Calculations on SrFeF5 in C2/c with r²SCAN yield an E_f of -3.30 eV/atom.
Calculations on Nd3Co11B4 in P6/mmm with r²SCAN yield an E_f of -0.19 eV/atom.
With r2SCAN+U, we obtain for BaCu2O3 in P41212 an E_f of -1.52 eV/atom.
Calculations on Sc2GeS5 in C2/m with r2SCAN+rVV10 yield an E_f of -1.51 eV/atom.
With r²SCAN, we obtain for Cu3MnCr4O12 in Im-3 an E_f of -1.69 eV/atom.
Calculations on TaCoSi2 in Cmce with r²SCAN yield an E_f of -0.53 eV/atom.
Calculations on HoMnPS in P63mc with r2SCAN+rVV10 yield an E_f of -1.51 eV/atom.
With r²SCAN, we obtain for YIn3O6 in Pmc21 an E_f of -2.29 eV/atom.
With r²SCAN, we obtain for Sc2Fe3Ge2Si3 in P4/mnc an E_f of -0.44 eV/atom.
With r2SCAN+rVV10, we obtain for Mo2CoAs3 in R-3c an E_f of -0.18 eV/atom.
Calculations on ZnFeO(PO4) in C2/c with r2SCAN+U yield an E_f of -2.08 eV/atom.
With r²SCAN, we obtain for Li12AgTi5Si6O29 in Cm an E_f of -2.78 eV/atom.
With r2SCAN+rVV10, we obtain for LaRuZn2 in Cmcm an E_f of -0.29 eV/atom.
Calculations on InTi3N5 in P63/mmc with r²SCAN yield an E_f of -0.96 eV/atom.
With r²SCAN, we obtain for orthorhombic Mn2B an E_f of -0.28 eV/atom. In experiments on Mn2B (tetragonal, I4/mcm), the formation enthalpy is -91.6 kJ/mol, or -0.316 eV/atom (298 K).
Calculations on AuSnF3 in P21/m with r2SCAN+rVV10 yield an E_f of -2.04 eV/atom.